First-principles data

At the DD-PBE0 on HSE06 geometries level, a B interstitial in 4H-SiC (P63mc) (4H polytype, charge +2, spin 1/2, about C3v symmetry, nucleus: Si with 4 C at 1.87 to 1.94 Å, 2.46 Å from the atom with the most spin, mean of 3 alike) (remark: the isotropic part lacks core polarization) shows an isotropic HFCC of ²⁹Si of -47.7 MHz and a ²⁹Si anisotropic HFCC A_aniso (A∥ = A_iso + 2A_aniso) of -1.83 MHz.
At the vdW-DF2 level, GeCl4 on a (2×2)-O overlayer at hcp hollows on Ru(0001), θ_O = 1/4 ML (coverage 0.99 per nm², reacted: split into GeCl2 (on O and Ru) and 2 × Cl (on Ru), 2 Ge-Cl bonds opened) (remark: not checked against measurements; other products may be lower) shows a reactive adsorption energy relative to the gas-phase molecule (negative = exothermic) of -2.17 eV.
According to HSE06 on r2SCAN+rVV10 geometries, vacancy-compensated Sc-doped Hf0.5Zr0.5O2 (monoclinic, P21/c) with 6.25% Sc on cation sites and 1.56% vacancies on O sites (clamped to the polar phase's (001) plane at -1% biaxial strain, in its own lowest orientation, one quasi-random Hf15Zr15Sc2O63 cell) (remark: not checked against measurements) has a shift of the highest occupied level from its position in the polar Pca2_1 film, using anion alignment of -0.11 eV and a conduction band minimum relative to that of the polar Pca21 film (aligned at the anions) of 0.00 eV.
At the PBEsol ΔSCF on r2SCAN geometries level, the complex formed by O-site N and a Ga interstitial in beta-Ga2O3 (charge +2, on the Ga site with 4 O at 1.84 to 1.87 Å and the O site with 3 Ga at 1.84 to 1.94 Å, atom: N with 4 Ga at 1.81 to 1.98 Å, part of the defect) (remark: such values missed their lab check) shows a N 1s core-level binding energy shift relative to substitutional N on the O site in charge state -1 of 1.97 eV.
According to r2SCAN, diffusion of interstitial Ru in hexagonal HfB2 (P6/mmm) (remark: not checked against measurements) has an in-plane migration barrier, (001) plane of 2.57 eV, an upper bound on the migration barrier for three-dimensional diffusion of 3.40 eV, an energy of the true interstitial relative to the lowest-energy configuration, in which it occupies a host site of 2.14 eV and a direct interstitial hopping barrier (no intermediate substitutional configuration) of 0.43 eV.
At the HSE06 on r2SCAN+rVV10 geometries level, a (110)-oriented rock-salt MgO/CaO superlattice (2 and 2 cation planes in turn, stress-free) (remark: not checked against measurements) shows an energy relative to 0.5 rock-salt MgO + 0.5 rock-salt CaO of 192.1 meV per formula unit.
According to optB88-vdW//r2SCAN+rVV10, the reaction [C2H5O]* + Mo(NtBu)2(NMe2)2 → NMe2* + [C2H5O]Mo(NtBu)2(NMe2) (Mo(NtBu)2(NMe2)2 = bis(tert-butylimido)bis(dimethylamido)molybdenum) at a full inhibitor layer of ethanol (bound by EtOH → C2H5O* + ½ H2; 6.7 per nm²) on bare (110) face of tungsten (1.48 nm² cell) (remark: not checked against measurements; a higher saddle may lie on the way; an inhibitor lifts off the surface, over an unknown barrier; from a constrained structure, not a true saddle) has an energy of the transition state with respect to the separated reactants of 1.84 eV and an activation barrier from the adsorbed state of 2.91 eV.
At the DLPNO-CCSD(T)/CBS//B3LYP-D4 plus ωB97M-V/SMD solvation level, the aqueous cleavage of the Si-O bond of Si(OH)3-OH by HF2⁻ (1 further explicit water, etchant at 1 mol/L, associative path) (remark: this method missed its lab check; with so few waters the separated reactants lie too high, so the etchant seems too reactive) shows a Gibbs energy of activation at 25 °C taken as the largest increase from the reactants or any preceding minimum of 36.7 kJ mol⁻¹ and a common logarithm of the transition-state theory (TST) rate per bond per second in 1 molar etchant at 25 °C of 6.4.